First-principles data

Within PBEsol, neutral hydrogen at an interstitial site in Y3Si2I (P-3m1, no. 164) (simulation box of 24 atoms) is found to have a largest displacement of a host atom of 0.167 angstrom.
Within PBEsol, a neutral native cesium interstitial in Cs2AgYBr6 (Fm-3m, no. 225) (simulation box of 30 atoms) is found to have a largest displacement of a host atom of 0.666 angstrom.